First-principles data

At the r2SCAN with HSE06 band edges level, Va_O in zinc rhodium oxide spinel shows a number of unpaired electrons in the 0 charge state of 0.00, a number of unpaired electrons in the -1 charge state of 1 and a number of unpaired electrons in the -2 charge state of 2.
According to r2SCAN+rVV10 with HSE06 band edges, Cl_S in InSbS [C2/m, #12] (remark: further charges may be stable) has a (-/+) transition level above the valence band of 1.01 eV and a (-/+) transition level below the conduction band of 0.40 eV.
According to r2SCAN+rVV10, a (010)-oriented La6SnP4 surface [Cmcm, #63] (outermost layer Sn (out of LaSn), subsurface 2 La, La (out of LaSn) and 2 P) has a specific surface energy of 1.4 J/m².
According to r2SCAN+rVV10 with HSE06 band edges, Tm on Ag's site in Ag2GaAlTe4 [I-4] (site 2a at 0 0 0) (remark: further charges may be stable) has an emission FWHM at 300 K for hole capture in charge state +1 of 0.22 eV.
According to r2SCAN with HSE06 band edges, N_O in titanium orthosilicate [F-43m, #216] has an emission FWHM at 300 K for hole capture in charge state -1 of 0.77 eV.
At the r2SCAN+rVV10 with HSE06 band edges level, Sc3GaTe6 [Cmc2_1, #36] shows a p-type pinning energy E_pin(p) − E_VBM of -0.27 eV and an n-type doping limit (E_CBM − E_F) of 0.18 eV.
According to HSE06, B on N's site next to N on B's site in h-BN [P63/mmc] has an E_b (E_F = E_v + E_g/2, positive means attraction) of 6.88 eV and an E_b (neutral pair from neutral constituents, positive means attraction) of 6.88 eV.
At the r2SCAN+rVV10 level, a small electron polaron in lanthanum diarsenide [P2_1/c, #14] (remark: no self-trapped carrier was found) shows a polaron self-trapping energy of 0.00 eV.
At the r²SCAN level, a (001)-oriented Sc2Mo3Ge4 surface [Pnma, #62] (outermost layer 2 Sc, subsurface Mo2Ge) shows a shift of the outer Sc atoms toward the vacuum, relative to the slab midplane of -0.12 Å.
At the r2SCAN+rVV10 with HSE06 band edges level, Li_Cd in ordered CdTe0.25Se0.75 [R3m, #160] (site 3a at 0 0 0.75, in the growth that favours it most) shows a formation energy ΔE_f with the Fermi level at the center of the bandgap of 0.29 eV.
According to r2SCAN+U, neutral Va_Na in monoclinic sodium hexafluorovanadate(III) (site 4e at 0.22 0.06 0.74, Na-rich) has a defect formation enthalpy ΔH_f of 3.7 eV.
At the HSE06 level, the B_Si-F_O associate in sinoite (disilicon dinitride oxide) (remark: B_Si–F_O(-2) is lower with its parts further apart; the host may rearrange around B_Si–F_O(-2)) shows an E_b (B_Si^{-} + F_O^{-} ⇌ (B_Si–F_O)^{2-}, positive means attraction) of -1.47 eV.
According to r²SCAN, a (01-12)-oriented CaIn2HfO6 surface [R3, #146] (outermost layer 2 O, subsurface CaHf, from the bulk band edges) has a conduction band minimum below the vacuum level of 2.5 eV.
At the r2SCAN+U level, the (11-20) surface of InGaVF6 [P312] (ending in F over F, F and InGaV, from the bulk band edges) shows an IP of 4.7 eV.
According to DD-RSH-CAM, interstitial Te in V2Te2O9 [P21/c] has a (3+/4+) transition level above the valence band of 1.35 eV and a (3+/4+) transition level below the conduction band of 2.94 eV.
According to r2SCAN with HSE06 band edges, Bi_Pb in lead tetraborate [Pmn2_1, #31] (remark: further charges may be stable) has an emission FWHM at 300 K for hole capture in charge state 0 of 0.72 eV.